compound & space group & system & functional & remark & result & experiment \\
\hline
rock salt SnS & Fm$\bar{3}$m & - & r²SCAN & - & length of lattice vector a 5.804 Å; volumetric mass density 5.122 g/cm^3; average distance from each atom to its closest neighbor 2.902 Å; average distance between Sn and its 6 nearest neighbours 2.902 Å & a = 5.8 Å (NaCl type, 298 K); SnS (herzenbergite, Pnma): density = 5.22 g/cm³ \\
ZrTaC$_{2}$ & P4/mmm & neutral antisite Zr on the Ta sublattice, simulation box of 32 atoms & PW91 & - & average DOS within approximately ±0.4 eV of the Fermi level 0.254 states/eV per atom & - \\
MgB2TiO6 & R-3 & In substituting for Mg, 1 in 4 & LAK & doubtful: it includes the strain energy of another functional's geometry & substitution energy 3.41 eV & - \\
HfTiNbVO8 & Cm & - & GGA-PBE & - & magnetic moment per atom 0.17 μB/atom & - \\